First-principles data

[SevenNet-0 (machine-learned potential)] Ba2RuCdN in P4/mmm (remark: without LO-TO splitting): highest zone-center phonon = 470 cm⁻¹
[GGA-PBEsol] Eu2InBi5 in I4/mmm (remark: not the ground state; without LO-TO splitting): highest zone-center phonon = 106 cm⁻¹
[GGA-PBEsol] Nb2TaMo in Fm-3m (remark: without LO-TO splitting): highest zone-center phonon = 232 cm⁻¹
[GFN1-xTB (tight binding)] Ag7Al in Pmmm (remark: doubtful: it relaxed to a cell whose proportions differ from the given one's by over 8%; without LO-TO splitting): highest zone-center phonon = 182 cm⁻¹